Calculated properties

We ran hybrid DFT (HSE06) on Na4GaBr5 (space group I4/m) and found that its energy of formation is -1.51 eV per atom.
We ran DFT (r2SCAN) on Ca4AsP11 (space group P1, triclinic) (+1% (100) biaxial strain) and found that its volume is 22.8 Å³ per atom.
We ran DFT (r2SCAN) on Cd3Zn2Te5 (space group R3m, rhombohedral) (-1.5% strain applied along the [11-20] axis) and found that its energy relative to the unstrained cell is 1.100 meV/atom and its uniaxial stress, positive in tension is -0.726 GPa.
When Cd5ZnSe3Te3 (space group P3m1, trigonal) is calculated with DFT (r2SCAN), the energy of formation is -0.65 eV per atom.
We ran DFT (r2SCAN) on Cs2NaLiMn2Te4 (space group C222, orthorhombic) (remark: not the ground state) and found that its hole mass (harmonic mean over directions) is 0.625 m_e, its highest zone-centre vibration of the computed cell is 331.4 cm⁻¹, its largest spin moment on one atom is 4.603 μB and its energy of mixing from CsLiMnTe2 and CsNaMnTe2 in the I-4m2 structure is -2.943 meV/atom.
We ran DFT (r2SCAN) on Ti5WIn2 (space group I4/mmm, tetragonal) and found that its density is 7.656 g/cm³, its mean distance to the nearest neighbour is 2.799 Å, its lattice constant a is 4.679 Å, its lattice constant c is 12.94 Å and its mean distance from the In site to its 14 nearest neighbours is 3.088 Å.
We ran r²SCAN+rVV10 on Cu2CdSnSSe3 (space group Cm, monoclinic) (+2% strain applied along the [010] axis) (remark: doubtful: the gap is so narrow that the bands may be crossed or inverted) and found that its calculated band gap is 0.05 eV.
When CsAuClF2 (space group C2/m) is calculated with DFT-PBEsol (remark: doubtful), the hole mass (harmonic mean over directions) is 3.676 m_e.
When YZnAsS (space group R-3m, rhombohedral) (in the YZnPS lattice) is calculated with HSE06+D3(BJ), the calculated smallest direct gap is 1.894 eV.
When In2Ga2TeSeS2 (space group Cm) is calculated with r²SCAN+D3(BJ), the mean distance from Ga to its 4 nearest neighbours is 2.501 Å and the mean distance from In to its 4 nearest neighbours is 2.620 Å.
We ran WC on B3 beryllium selenide ([001]–[110] shear strain: +1.12%) and found that its energy relative to the unstrained cell is 0.441 meV/atom and its shear stress is 0.741 GPa.
When MoSeTe (space group R3m) (-3% biaxial strain in the (0001) plane) is calculated with r²SCAN+rVV10, the energy relative to the unstrained cell is 25.64 meV/atom and the mean in-plane stress, positive in tension is -6.084 GPa.
We ran DFT (r2SCAN) on YVSe4 (space group I41/amd) and found that its mean electron mass is 0.57 electron masses.
We ran PET-MAD-S 1.6 (machine-learned potential) on Cu2STe (space group I-42d) and found that its bulk modulus is 78 GPa.
When Hg2InAlBr4 (space group P1, triclinic) (in the Hg2InAlCl4 lattice) is calculated with hybrid DFT (HSE06), the calculated smallest direct gap is 1.235 eV.
We ran hybrid DFT (HSE06) on Ti4Ni4In2SbP (space group I-4) (remark: without LO-TO splitting) and found that its top optical phonon is 320 cm⁻¹.
We ran DFT-PBEsol on lithium aluminum selenide (space group P-3m1, trigonal) (remark: without LO-TO splitting) and found that its top optical phonon is 426 cm⁻¹.
When hcp hafnium (space group P6_3/mmc, hexagonal) ((10-10)-plane biaxial strain: +1%, cell clamped out of plane) is calculated with PET-MAD-S 1.6 (machine-learned potential), the lowest optical phonon at the zone centre (negative if imaginary) is 80.39 cm⁻¹.
We ran DFT-PBEsol on La2CuGeAl6 (space group P4mm, tetragonal) and found that its density of states within about 0.2 eV of the Fermi level is 0.438 states/eV per atom, its shear modulus (Hill average) is 36.51 GPa, its Young's modulus (Hill average) is 95.24 GPa, its elastic constant C11 is 127.0 GPa, its elastic constant C12 is 47.22 GPa and its elastic constant C13 is 66.33 GPa.
We ran PET-OMat-S (machine-learned potential) on NaScO2 (space group P6_3/mmc, hexagonal) and found that its mean lattice thermal conductivity at 300 K is 9.620 W/(m K), its lattice thermal conductivity across the c axis at 300 K is 11.65 W/(m K), its lattice thermal conductivity along the c axis at 300 K is 5.564 W/(m K) and its mean lattice thermal conductivity at 300 K with a single isotope of each element is 9.623 W/(m K).
When V4InC2Sb (space group P-6m2) is calculated with mBEEF, the calculated band gap is 0.00 eV.
We ran HISS on TiV2S4Se2 (space group P-3m1, trigonal) and found that its net moment is 0.26 μB per atom.
We ran r²SCAN+SOC on WNb2Mo3 (space group Amm2, orthorhombic) and found that its density of states within about 0.2 eV of the Fermi level is 0.483 states/eV per atom.
When Nb6CN2 (space group P-31m, trigonal) is calculated with SevenNet-0 (machine-learned potential), the elastic constant C44 is 74.31 GPa, the Poisson's ratio (Hill average) is 0.380, the longitudinal speed of sound in a polycrystal is 6.621 km/s, the transverse speed of sound in a polycrystal is 2.914 km/s and the elastic Debye temperature is 406.2 K.
We ran r²SCAN+D3(BJ) on K3AgO2 (space group Ibam, orthorhombic) (remark: doubtful) and found that its hole mass (harmonic mean over directions) is 5.008 m_e.
When Sc5SbAs4 (space group Immm) is calculated with DFT-PBEsol, the volume is 20.7 Å³ per atom.
We ran rVV10 on diindium pentatelluride (space group C2/m, monoclinic) (+0.75% strain applied along the [010] axis) (remark: without LO-TO splitting) and found that its top optical phonon is 183 cm⁻¹.
When KNaOsO4 (space group I-4, tetragonal) is calculated with MACE-MPA-0 (machine-learned potential) (remark: doubtful: it relaxed to a cell whose proportions differ from the given one's by over 8%), the lowest optical phonon at the zone centre (negative if imaginary) is 103.3 cm⁻¹.
When NbPd2 (space group Immm, orthorhombic) is calculated with TM, the volume is 15.4 Å³ per atom.
When barium disilicide (space group P6/mmm, hexagonal) is calculated with DFT-PBEsol, the lowest optical phonon at the zone centre (negative if imaginary) is -82.41 cm⁻¹.
We ran OFR2 on Ru2Ir (space group P6_3/mmc, hexagonal) and found that its density of states within about 0.2 eV of the Fermi level is 0.813 states/eV per atom.
When InGaAl2N3As (space group Pm, monoclinic) is calculated with DFT (r2SCAN), the mean distance from Ga to its 2 nearest neighbours is 2.006 Å and the mean distance from In to its 2 nearest neighbours is 2.130 Å.